First-principles data

| compound | system | functional | remark | result |
|---|---|---|---|---|
| Pb-substituted β-Ga2O3 (C2/m, Pb on Ga sites, Pb/(Pb+Ga) = 4.17 at.%, 1.6×10²¹ cm⁻³) | neutral dopants periodically arranged on Cs sites with 6-fold oxygen coordination, undoped lattice constants from r2SCAN, SOC omitted | TASK on r²SCAN geometries | not checked against measurements; another form is close in energy, and other methods may prefer it | valence-band shift ΔEv relative to the undoped crystal, aligned at the host cores -0.010 eV; fraction of spectral weight preserved at the valence band edge 90 %; Pb contribution to the valence band maximum 0.4 %; exchange splitting of the valence band maximum (minority minus majority spin) 0.046 eV |
| scandium-doped InSb (F-43m) with a dopant concentration of 4.5×10²⁰ atoms/cm³ (3.12% of the indium replaced) | neutral dopant repeated periodically, cell clamped at the dopant-free r2SCAN+rVV10 lattice, SO coupling ignored | TASK on r²SCAN geometries | not checked against measurements | valence-band shift ΔEv relative to the undoped crystal, aligned at the host cores -0.077 eV; fraction of spectral weight preserved at the valence band edge 95 %; Sc contribution to the valence band maximum 3.0 %; CBM energy of the doped crystal relative to the pristine CBM, after alignment at the host cores 0.103 eV; Bloch character retained by the conduction band edge 92 %; scandium character of the conduction band edge 0.3 % |
| Ge (Fd-3m) with O on 1.56% of the Ge sites (6.8×10²⁰ cm⁻³) | periodic array of neutral dopants, at the undoped r2SCAN lattice, site symmetry mm2, no spin-orbit coupling, conduction band edge taken at L | LAK on r²SCAN geometries | not checked against measurements; another form is close in energy, and other methods may prefer it | valence-band shift ΔEv relative to the undoped crystal, aligned at the host cores 0.040 eV; fraction of spectral weight preserved at the valence band edge 74 %; O contribution to the valence band maximum 0.6 %; CBM energy of the doped crystal relative to the pristine CBM, after alignment at the host cores 0.051 eV; Bloch character retained by the conduction band edge 83 %; oxygen character of the conduction band edge 0.4 % |
| antimony-doped CdTe (F-43m) with a dopant concentration of 9.0×10²⁰ atoms/cm³ (6.25% of the tellurium replaced) | neutral dopant repeated periodically, cell clamped at the dopant-free r2SCAN+rVV10 lattice, SO coupling ignored | DFT-r2SCAN | not checked against measurements | valence-band shift ΔEv relative to the undoped crystal, aligned at the host cores 0.220 eV; fraction of spectral weight preserved at the valence band edge 84 %; Sb contribution to the valence band maximum 17 %; CBM energy of the doped crystal relative to the pristine CBM, after alignment at the host cores 0.111 eV; Bloch character retained by the conduction band edge 99 %; antimony character of the conduction band edge 3.1 % |
| InGaZnO4 (R3m) with La on 6.25% of the Ga sites (7.7×10²⁰ cm⁻³) | crystal with Ga and Zn in separate layers, periodic array of neutral dopants, at the undoped r2SCAN lattice, no spin-orbit coupling | TASK on r²SCAN geometries | not checked against measurements | valence-band shift ΔEv relative to the undoped crystal, aligned at the host cores 0.019 eV; fraction of spectral weight preserved at the valence band edge 96 %; La contribution to the valence band maximum 0.1 %; CBM energy of the doped crystal relative to the pristine CBM, after alignment at the host cores 0.093 eV; Bloch character retained by the conduction band edge 94 %; lanthanum character of the conduction band edge 0.5 % |
| carbon-doped AlAs (F-43m) with a dopant concentration of 6.8×10²⁰ atoms/cm³ (3.12% of the aluminum replaced) | regularly spaced neutral dopants, constrained to the pristine r2SCAN cell, no SO coupling | TASK on r²SCAN geometries | not checked against measurements | valence-band shift ΔEv relative to the undoped crystal, aligned at the host cores 0.034 eV; fraction of spectral weight preserved at the valence band edge 98 %; C contribution to the valence band maximum 0.5 %; exchange splitting of the valence band maximum (minority minus majority spin) 0.018 eV; CBM energy of the doped crystal relative to the pristine CBM, after alignment at the host cores -0.028 eV; Bloch character retained by the conduction band edge 91 % |
| GaAs (F-43m) with Sc on 1.56% of the Ga sites (3.4×10²⁰ cm⁻³) | periodic array of neutral dopants, at the undoped r2SCAN lattice, no spin-orbit coupling | TASK on r²SCAN geometries | not checked against measurements | valence-band shift ΔEv relative to the undoped crystal, aligned at the host cores -0.035 eV; fraction of spectral weight preserved at the valence band edge 98 %; Sc contribution to the valence band maximum 1.5 %; CBM energy of the doped crystal relative to the pristine CBM, after alignment at the host cores 0.022 eV; Bloch character retained by the conduction band edge 95 %; scandium character of the conduction band edge 0.0 % |
| P42/mnm phase of SnO2 containing 1.7×10²¹ selenium atoms per cm³ in place of 3.12% of its oxygen atoms | q = 0 dopants in a periodic supercell, undoped-host r2SCAN lattice parameters, site symmetry Cs, scalar-relativistic | LAK on r²SCAN geometries | not checked against measurements; another form is close in energy, and other methods may prefer it | valence-band shift ΔEv relative to the undoped crystal, aligned at the host cores -0.146 eV; fraction of spectral weight preserved at the valence band edge 78 %; Se contribution to the valence band maximum 2.3 %; CBM energy of the doped crystal relative to the pristine CBM, after alignment at the host cores 0.179 eV; Bloch character retained by the conduction band edge 94 %; selenium character of the conduction band edge 2.8 % |
| InAlP2 (P-4m2) with Si on 3.12% of the Al sites (3.4×10²⁰ cm⁻³) | ordered alloy, periodic array of neutral dopants, at the undoped r2SCAN lattice, no spin-orbit coupling | DFT-r2SCAN | not checked against measurements | valence-band shift ΔEv relative to the undoped crystal, aligned at the host cores -0.012 eV; fraction of spectral weight preserved at the valence band edge 99 %; Si contribution to the valence band maximum 0.1 %; CBM energy of the doped crystal relative to the pristine CBM, after alignment at the host cores -0.039 eV; Bloch character retained by the conduction band edge 95 %; silicon character of the conduction band edge 2.5 % |
| silicon-doped GaSb (F-43m) with a dopant concentration of 2.7×10²⁰ atoms/cm³ (1.56% of the antimony replaced) | neutral dopant repeated periodically, cell clamped at the dopant-free r2SCAN+rVV10 lattice, SO coupling ignored | TASK on r²SCAN geometries | not checked against measurements | valence-band shift ΔEv relative to the undoped crystal, aligned at the host cores 0.026 eV; fraction of spectral weight preserved at the valence band edge 99 %; Si contribution to the valence band maximum 0.8 %; CBM energy of the doped crystal relative to the pristine CBM, after alignment at the host cores 0.018 eV; Bloch character retained by the conduction band edge 99 %; silicon character of the conduction band edge 0.5 % |
| InP (F-43m) with F on 3.12% of the P sites (6.1×10²⁰ cm⁻³) | periodic array of neutral dopants, at the undoped r2SCAN+rVV10 lattice, site symmetry mm2, no spin-orbit coupling | TASK on r²SCAN geometries | not checked against measurements; another form is close in energy, and other methods may prefer it | valence-band shift ΔEv relative to the undoped crystal, aligned at the host cores -0.058 eV; fraction of spectral weight preserved at the valence band edge 88 %; F contribution to the valence band maximum 0.3 %; CBM energy of the doped crystal relative to the pristine CBM, after alignment at the host cores 0.108 eV; Bloch character retained by the conduction band edge 84 %; fluorine character of the conduction band edge 0.1 % |
| GaP (F-43m) with C on 3.12% of the Ga sites (7.7×10²⁰ cm⁻³) | periodic array of neutral dopants, at the undoped r2SCAN lattice, no spin-orbit coupling | DFT-r2SCAN | not checked against measurements | valence-band shift ΔEv relative to the undoped crystal, aligned at the host cores -0.026 eV; fraction of spectral weight preserved at the valence band edge 96 %; C contribution to the valence band maximum 0.4 %; CBM energy of the doped crystal relative to the pristine CBM, after alignment at the host cores -0.085 eV; Bloch character retained by the conduction band edge 52 %; carbon character of the conduction band edge 5.7 % |
| AlAs (F-43m) with 6.25% of the As atoms replaced by Si (1.4×10²¹ cm⁻³) | regularly spaced neutral dopants, constrained to the pristine r2SCAN cell, no SO coupling | TASK on r²SCAN geometries | not checked against measurements | valence-band shift ΔEv relative to the undoped crystal, aligned at the host cores 0.282 eV; fraction of spectral weight preserved at the valence band edge 84 %; Si contribution to the valence band maximum 14 %; CBM energy of the doped crystal relative to the pristine CBM, after alignment at the host cores 0.061 eV; Bloch character retained by the conduction band edge 99 %; silicon character of the conduction band edge 2.4 % |
| InAlP2 (space group P-4m2) with 12.5% of the Al atoms replaced by Sn (1.4×10²¹ cm⁻³) | chemically ordered alloy, periodic neutral impurities, r2SCAN lattice of the undoped host, spin-orbit coupling neglected | LAK on r²SCAN geometries | not checked against measurements | valence-band shift ΔEv relative to the undoped crystal, aligned at the host cores -0.042 eV; fraction of spectral weight preserved at the valence band edge 97 %; Sn contribution to the valence band maximum 1.2 %; exchange splitting of the valence band maximum (minority minus majority spin) 0.031 eV; CBM energy of the doped crystal relative to the pristine CBM, after alignment at the host cores -0.067 eV; Bloch character retained by the conduction band edge 98 % |
| wurtzite CdSe, space group P6₃mc (No. 186), doped with Al at 1.39% of the Cd sites (2.4×10^20 cm^-3) | neutral dopant repeated periodically, cell clamped at the dopant-free r2SCAN+rVV10 lattice, SO coupling ignored | TASK on r²SCAN geometries | not checked against measurements | valence-band shift ΔEv relative to the undoped crystal, aligned at the host cores -0.027 eV; fraction of spectral weight preserved at the valence band edge 97 %; Al contribution to the valence band maximum 0.0 %; CBM energy of the doped crystal relative to the pristine CBM, after alignment at the host cores -0.043 eV; Bloch character retained by the conduction band edge 99 %; aluminum character of the conduction band edge 0.6 % |
| O-substituted 3C-SiC (F-43m) at a doping level of 1.5×10²¹ atoms/cm³ (3.12% of Si lattice positions) | ordered neutral dopants, lattice constants fixed at pristine r2SCAN values, dopant site symmetry mm2, SOC neglected | LAK on r²SCAN geometries | not checked against measurements | valence-band shift ΔEv relative to the undoped crystal, aligned at the host cores 0.012 eV; fraction of spectral weight preserved at the valence band edge 87 %; O contribution to the valence band maximum 4.9 %; exchange splitting of the valence band maximum (minority minus majority spin) 0.042 eV; CBM energy of the doped crystal relative to the pristine CBM, after alignment at the host cores 0.188 eV; Bloch character retained by the conduction band edge 91 % |
| tin-doped InSb (F-43m) with a dopant concentration of 9.0×10²⁰ atoms/cm³ (6.25% of the indium replaced) | neutral dopant repeated periodically, cell clamped at the dopant-free r2SCAN+rVV10 lattice, SO coupling ignored | LAK on r²SCAN geometries | not checked against measurements | valence-band shift ΔEv relative to the undoped crystal, aligned at the host cores -0.063 eV; fraction of spectral weight preserved at the valence band edge 99 %; Sn contribution to the valence band maximum 1.0 %; CBM energy of the doped crystal relative to the pristine CBM, after alignment at the host cores -0.182 eV; Bloch character retained by the conduction band edge 94 %; tin character of the conduction band edge 4.8 % |
| carbon-doped InSb (F-43m) with a dopant concentration of 4.5×10²⁰ atoms/cm³ (3.12% of the indium replaced) | neutral dopant repeated periodically, cell clamped at the dopant-free r2SCAN+rVV10 lattice, SO coupling ignored | TASK on r²SCAN geometries | not checked against measurements; its carriers are neither clearly free nor bound | valence-band shift ΔEv relative to the undoped crystal, aligned at the host cores -0.027 eV; fraction of spectral weight preserved at the valence band edge 95 %; C contribution to the valence band maximum 0.5 % |
| hexagonal ZnO (P63mc) in which Nb substitutes for 1.39% of the Zn (dopant concentration 5.9×10²⁰ cm⁻³) | q = 0 dopants in a periodic supercell, undoped-host r2SCAN lattice parameters, site symmetry Cs, scalar-relativistic | LAK on r²SCAN geometries | not checked against measurements; another form is close in energy, and other methods may prefer it | valence-band shift ΔEv relative to the undoped crystal, aligned at the host cores -0.011 eV; fraction of spectral weight preserved at the valence band edge 91 %; Nb contribution to the valence band maximum 0.0 %; exchange splitting of the valence band maximum (minority minus majority spin) 0.001 eV; CBM energy of the doped crystal relative to the pristine CBM, after alignment at the host cores -0.016 eV; Bloch character retained by the conduction band edge 98 % |
| Si3Ge (P-4m2) with N on 0.521% of the Si sites (1.9×10²⁰ cm⁻³) | ordered alloy, periodic array of neutral dopants, site beside 4 Si, at the undoped r2SCAN lattice, site symmetry m, no spin-orbit coupling | LAK on r²SCAN geometries | not checked against measurements | valence-band shift ΔEv relative to the undoped crystal, aligned at the host cores 0.000 eV; fraction of spectral weight preserved at the valence band edge 91 %; N contribution to the valence band maximum 0.5 %; exchange splitting of the valence band maximum (minority minus majority spin) -0.013 eV; CBM energy of the doped crystal relative to the pristine CBM, after alignment at the host cores 0.005 eV; Bloch character retained by the conduction band edge 99 % |
| 3C-SiC (F-43m) with V on 3.12% of the Si sites (1.5×10²¹ cm⁻³) | periodic array of neutral dopants, at the undoped r2SCAN lattice, site symmetry -42m, no spin-orbit coupling | HSE06 on r²SCAN geometries | not checked against measurements; another form is close in energy, and other methods may prefer it | valence-band shift ΔEv relative to the undoped crystal, aligned at the host cores -0.116 eV; fraction of spectral weight preserved at the valence band edge 94 %; V contribution to the valence band maximum 2.4 %; exchange splitting of the valence band maximum (minority minus majority spin) 0.010 eV; CBM energy of the doped crystal relative to the pristine CBM, after alignment at the host cores -0.011 eV; Bloch character retained by the conduction band edge 90 % |
| Zn2SnO4 (P4122) with 3.12% of the Zn atoms replaced by Sb (7.7×10²⁰ cm⁻³) | neutral dopant in a periodic supercell, site coordinated by 4 O, undoped r2SCAN lattice parameters, site symmetry 2, without SOC | LAK on r²SCAN geometries | not checked against measurements | valence-band shift ΔEv relative to the undoped crystal, aligned at the host cores -0.029 eV; fraction of spectral weight preserved at the valence band edge 97 %; Sb contribution to the valence band maximum 0.0 %; CBM energy of the doped crystal relative to the pristine CBM, after alignment at the host cores 0.289 eV; Bloch character retained by the conduction band edge 76 %; antimony character of the conduction band edge 6.6 % |
| wurtzite CdSe (P63mc) with Cl on 2.78% of the Se sites (4.9×10²⁰ cm⁻³) | periodic array of neutral dopants, at the undoped r2SCAN+rVV10 lattice, no spin-orbit coupling | TASK on r²SCAN geometries | not checked against measurements | valence-band shift ΔEv relative to the undoped crystal, aligned at the host cores -0.034 eV; fraction of spectral weight preserved at the valence band edge 94 %; Cl contribution to the valence band maximum 0.2 %; CBM energy of the doped crystal relative to the pristine CBM, after alignment at the host cores -0.082 eV; Bloch character retained by the conduction band edge 99 %; chlorine character of the conduction band edge 0.8 % |
| MgZnO2 (Pmc21) with Mo on 12.5% of the Mg sites (2.6×10²¹ cm⁻³) | ordered alloy, periodic array of neutral dopants, at the undoped r2SCAN lattice, site symmetry 1, no spin-orbit coupling | DFT-r2SCAN | not checked against measurements; the host is distorted throughout the cell; another form is close in energy, and other methods may prefer it | valence-band shift ΔEv relative to the undoped crystal, aligned at the host cores -0.086 eV; fraction of spectral weight preserved at the valence band edge 71 %; Mo contribution to the valence band maximum 0.5 %; exchange splitting of the valence band maximum (minority minus majority spin) 0.021 eV |
| 2H-WS2 (P63/mmc) with Sb on 2.08% of the S sites (7.7×10²⁰ cm⁻³) | bulk layered crystal, periodic array of neutral dopants, at the undoped r2SCAN+rVV10 lattice, no spin-orbit coupling | r²SCAN on r²SCAN+rVV10 geometries | not checked against measurements | valence-band shift ΔEv relative to the undoped crystal, aligned at the host cores 0.074 eV; fraction of spectral weight preserved at the valence band edge 96 %; Sb contribution to the valence band maximum 2.5 %; CBM energy of the doped crystal relative to the pristine CBM, after alignment at the host cores 0.007 eV; Bloch character retained by the conduction band edge 97 %; antimony character of the conduction band edge 0.8 % |
| GaP (F-43m) with 6.25% of the P atoms replaced by S (1.5×10²¹ cm⁻³) | regularly spaced neutral dopants, constrained to the pristine r2SCAN cell, no SO coupling | DFT-r2SCAN | not checked against measurements | valence-band shift ΔEv relative to the undoped crystal, aligned at the host cores -0.132 eV; fraction of spectral weight preserved at the valence band edge 97 %; S contribution to the valence band maximum 2.7 %; CBM energy of the doped crystal relative to the pristine CBM, after alignment at the host cores -0.104 eV; Bloch character retained by the conduction band edge 84 %; sulfur character of the conduction band edge 5.8 % |
| Cd-doped γ-InSe (space group R3m), 3.12% Cd on the In sublattice, 5.3×10²⁰ cm⁻³ | bulk layered host, neutral dopants in periodic supercell geometry at the site neighboring 3 Se and 1 In (bottom half of the layer in z), lattice held at undoped r2SCAN+rVV10 values, site sym. 3m, w/o SOC | r²SCAN on r²SCAN+rVV10 geometries | not checked against measurements; another form is close in energy, and other methods may prefer it | valence-band shift ΔEv relative to the undoped crystal, aligned at the host cores 0.072 eV; fraction of spectral weight preserved at the valence band edge 96 %; Cd contribution to the valence band maximum 2.0 %; CBM energy of the doped crystal relative to the pristine CBM, after alignment at the host cores 0.054 eV; Bloch character retained by the conduction band edge 99 %; cadmium character of the conduction band edge 0.7 % |
| Cl-doped cubic ZnS (F-43m) with 3.12% of the S sites substituted (8.0×10²⁰ cm⁻³) | regularly spaced neutral dopants, constrained to the pristine r2SCAN cell, no SO coupling | TASK on r²SCAN geometries | not checked against measurements | valence-band shift ΔEv relative to the undoped crystal, aligned at the host cores -0.065 eV; fraction of spectral weight preserved at the valence band edge 97 %; Cl contribution to the valence band maximum 0.6 %; CBM energy of the doped crystal relative to the pristine CBM, after alignment at the host cores -0.125 eV; Bloch character retained by the conduction band edge 98 %; chlorine character of the conduction band edge 1.7 % |
| γ-InSe in space group R3m with Cl on 6.25% of its Se sites, N(Cl) = 1.1×10²¹ cm⁻³ | bulk layered crystal, ordered array of neutral dopants, site bonded to 3 In in the upper half of its layer (along z), undoped r2SCAN+rVV10 lattice, no SOC | TASK on r²SCAN+rVV10 geometries | not checked against measurements; its carriers are neither clearly free nor bound | valence-band shift ΔEv relative to the undoped crystal, aligned at the host cores -0.125 eV; fraction of spectral weight preserved at the valence band edge 94 %; Cl contribution to the valence band maximum 2.3 %; exchange splitting of the valence band maximum (minority minus majority spin) 0.029 eV |
| Sn-substituted Si3Ge (P-4m2, 1.04% of Si atoms replaced, dopant density 3.8×10²⁰ cm⁻³) | ordered (non-random) alloy, ordered array of neutral dopants, site adjacent to 2 Si and 2 Ge atoms, undoped-host r2SCAN cell, site point group C2v, SOC off | DFT-r2SCAN | not checked against measurements; another form is close in energy, and other methods may prefer it | valence-band shift ΔEv relative to the undoped crystal, aligned at the host cores 0.020 eV; fraction of spectral weight preserved at the valence band edge 98 %; Sn contribution to the valence band maximum 2.2 %; CBM energy of the doped crystal relative to the pristine CBM, after alignment at the host cores 0.000 eV; Bloch character retained by the conduction band edge 99 %; tin character of the conduction band edge 0.7 % |
| Ce-doped InGaZnO4 (R3m, 11.1% of In sites substituted, 1.4×10²¹ cm⁻³) | crystal with separate Ga and Zn layers, neutral dopants in a periodic supercell, undoped r2SCAN lattice parameters, without SOC | HSE06 on r²SCAN geometries | not checked against measurements | valence-band shift ΔEv relative to the undoped crystal, aligned at the host cores -0.001 eV; fraction of spectral weight preserved at the valence band edge 97 %; Ce contribution to the valence band maximum 0.2 %; exchange splitting of the valence band maximum (minority minus majority spin) 0.001 eV; CBM energy of the doped crystal relative to the pristine CBM, after alignment at the host cores 0.174 eV; Bloch character retained by the conduction band edge 92 % |
| thallium-doped GaAs (F-43m) with a dopant concentration of 3.4×10²⁰ atoms/cm³ (1.56% of the gallium replaced) | regularly spaced neutral dopants, constrained to the pristine r2SCAN cell, no SO coupling | LAK on r²SCAN geometries | not checked against measurements | valence-band shift ΔEv relative to the undoped crystal, aligned at the host cores 0.022 eV; fraction of spectral weight preserved at the valence band edge 98 %; Tl contribution to the valence band maximum 1.1 %; CBM energy of the doped crystal relative to the pristine CBM, after alignment at the host cores -0.008 eV; Bloch character retained by the conduction band edge 100 %; thallium character of the conduction band edge 1.3 % |